Calculated properties

formula  method  remark  activation energy (E_a) relative to the adsorbed reactant state [eV]
the reaction NH2N* → NHN* + H* on Mo(321)  r2SCAN+rVV10//rev-vdW-DF2  the same calculation in rev-vdW-DF2 missed its lab check  1.15